Calculated properties

r2SCAN+rVV10 gives CaAuScTe3 in Cmcm a ΔE(VB1–VB2) of 0.01 eV.
DFT (r2SCAN) gives Mg2Pd7Sb2 in Imm2 a calculated SOC-corrected band gap of 0.00 eV.
r2SCAN+rVV10 gives MgGa2Se4 in R-3m a modulus of elasticity in shear of 20.6 GPa, a Young's modulus E of 52.2 GPa, a negative ratio of transverse to axial strain of 0.27, a density ρ of 4.74 g cm⁻³, a bulk modulus (K) of 34.3 GPa and a universal anisotropic index of 1.2.
DFT (r2SCAN) predicts that ZnAu2O4 in I41/a has an effective mass of electrons in the (001) plane of 2.1 m₀ and an effective mass of electrons along the crystallographic c axis of 1.4 m₀.
DFT (r2SCAN) predicts that Y2AuGa in Amm2 has a perceptual lightness L* of 79, a CIELAB a* of -6, a b* of 13 and a CIELAB chroma C* of 15.
r2SCAN+rVV10 predicts that Ba4AsTe2Cl in P2/m has a heat of formation of -2.0 eV per atom.
DFT (r2SCAN) predicts that NiPt9In2 in P4/mmm has a calculated SOC-corrected band gap of 0.00 eV.
DFT (r2SCAN) predicts that ScFe2GeC in Cmcm has an ωp of 2.28 eV, a root-mean-square Fermi velocity of 2.83 ×10⁵ m/s, a λ × ρ0 of 28.9 ×10⁻¹⁶ Ω m², a minimum plasma frequency of 1.97 eV, a maximum plasma frequency of 2.66 eV and a figure of merit ρλ along the optimal transport axis of 21.5 ×10⁻¹⁶ Ω m².